Mn GB diffusion in fcc Cu (along the Σ3(112)[1-10] STGB) | DFT (r2SCAN) (remark: this method missed its lab check) | ΔE_seg (reference: most stable solute site in bulk Cu, negative = segregation favored) -0.15 eV
Pd diffusion along the coincidence interface between Cu (111) and the N-terminated (0001) face of WC-type TaN, domain-matched at 4:3 surface unit cells, 30° twist, TaN carrying strains of -0.6% and -0.6% | RPBE (remark: the same calculation in r2SCAN missed its lab check; an idealized interface) | ΔE_seg (reference: most stable solute site in bulk Cu, negative = segregation favored) -0.04 eV